compound; symmetry; case; method; volume [Å³ per atom]
ordered Si₀.₅Ge₀.₁₂₅Sn₀.₃₇₅; Cm, no. 8; -2% uniaxial strain along [100]; PET-MAD-S 1.6 (machine-learned potential); 25